Computed values

At the HSE06 level, Zr2Cu3Si (R-3m, no. 166) (at the lattice parameters of Zr2Rh3Si) shows a magnetic moment per atom of 0.41 Bohr magnetons per atom.
At the r2SCAN level, Rb4RuO4 (C2/m, no. 12) shows a magnetic moment per atom of 0.22 Bohr magnetons per atom.
According to MGGAC, Rb2CuF5 (P4/mmm, no. 123) (remark: not the ground state) has a magnetic moment per atom of 0.25 Bohr magnetons per atom.
According to mBJ, BaRhSbO6 (P312, no. 149) has a magnetic moment per atom of 0.22 Bohr magnetons per atom.
According to HSE06, LiIn3Mn4Sn4 (I4mm, no. 107) has a magnetic moment per atom of 1.42 Bohr magnetons per atom.
According to optB88-vdW, Hf2ZrTa3Fe6 (Cmmm) has a magnetic moment per atom of 0.24 Bohr magnetons per atom.
At the r2SCAN level, Ta4TiCN4 (P3m1, no. 156) shows a magnetic moment per atom of 0.05 Bohr magnetons per atom.
At the PBEsol+SOC level, FeGeN2 (P63/mmc, no. 194) shows a magnetic moment per atom of 0.43 Bohr magnetons per atom.
According to r2SCANh, SrTiF5 (C2/c, no. 15) (at 4.5 GPa) has a magnetic moment per atom of 0.14 Bohr magnetons per atom.
According to BEEF-vdW, Sr6AlFeO2 (Fm-3m, no. 225) (uniaxial strain ∥ [111]: -0.5%) has a magnetic moment per atom of 0.10 Bohr magnetons per atom.
At the SCAN+rVV10 level, anti-ThCr2Si2-type Gd2BiO2 ((001) biaxial strain, ε = -2%) shows a magnetic moment per atom of 2.80 Bohr magnetons per atom.
When unstrained Lu2V2O7 (pyrochlore, Fd-3m) is measured, the saturation moment per atom is 0.169 μB (4.2 K). At the r2SCAN level, pyrochlore Lu2V2O7 (Fd-3m) (-1.2% uniaxial strain along [110]) shows a magnetic moment per atom of 0.18 Bohr magnetons per atom.
At the r2SCAN-L level, Ca3Ni2O5 (Immm, no. 71) shows a magnetic moment per atom of 0.03 Bohr magnetons per atom.
At the PBEsol+SOC level, TaMnPt2 (Fmmm, no. 69) shows a magnetic moment per atom of 0.71 Bohr magnetons per atom.
According to PBEsol+SOC, Ca2ZnNiRu (Cm, no. 8) has a magnetic moment per atom of 0.13 Bohr magnetons per atom.
According to PBEsol, AuMnO2 (C2/m, no. 12) (at the lattice parameters of AgMnO2) has a magnetic moment per atom of 0.98 Bohr magnetons per atom.
At the r2SCAN+SOC level, GdSeF (P4/nmm, no. 129) shows a magnetic moment per atom of 2.33 Bohr magnetons per atom.
According to r2SCAN, Sr2FeO2Cl2 (I4/mmm, no. 139) has a magnetic moment per atom of 0.54 Bohr magnetons per atom.
At the HSE06 level, ordered MgMnSi0.75Ge0.25 (I4mm, no. 107) (uniaxial strain ∥ [110]: +1%) (remark: not the ground state) shows a magnetic moment per atom of 1.36 Bohr magnetons per atom.
At the PBEsol level, Fe7Al2 (P-3m1, no. 164) ((0001) biaxial strain, ε = +2.4%) shows a magnetic moment per atom of 1.64 Bohr magnetons per atom.
At the HISS level, Mg2YCo2 (I4/mmm, no. 139) (remark: doubtful: it relaxed to a cell whose proportions differ from the given one's by over 8%) shows a magnetic moment per atom of 0.64 Bohr magnetons per atom.
At the r2SCAN level, Sc2TiCu3 (Cmmm, no. 65) (at the lattice parameters of Sc2TiPd3) shows a magnetic moment per atom of 0.20 Bohr magnetons per atom.
At the optB86b-vdW level, Sr2MnO3 (Immm, no. 71) shows a magnetic moment per atom of 0.56 Bohr magnetons per atom.
At the HSE06+D3(BJ) level, DySBr (Pmmn, no. 59) shows a magnetic moment per atom of 1.67 Bohr magnetons per atom.
At the PBEsol level, Ni2SnO4 (Fd-3m) (on the lattice of Ni2GeO4) shows a magnetic moment per atom of 0.57 Bohr magnetons per atom.
At the LDA level, Ni4Ag (C2/m, no. 12) shows a magnetic moment per atom of 0.44 Bohr magnetons per atom.
At the r2SCAN level, Zr5VAu2 (P-4m2, no. 115) (remark: not the ground state) shows a magnetic moment per atom of 0.25 Bohr magnetons per atom.
According to HISS, RuAu3 (P-6m2) has a magnetic moment per atom of 0.59 Bohr magnetons per atom.
According to PBEsol, Ba2FeGa (R3m, no. 160) has a magnetic moment per atom of 0.00 Bohr magnetons per atom.
At the r2SCAN level, NbVMo2Se8 (Pmm2, no. 25) shows a magnetic moment per atom of 0.11 Bohr magnetons per atom.
According to HSE06, ordered Sr0.5Ca0.5IrFeGe2 (C222, no. 21) has a magnetic moment per atom of 0.65 Bohr magnetons per atom.
At the TASK level, MgMnPt2 (Pmmm, no. 47) (at 3 GPa) shows a magnetic moment per atom of 0.00 Bohr magnetons per atom.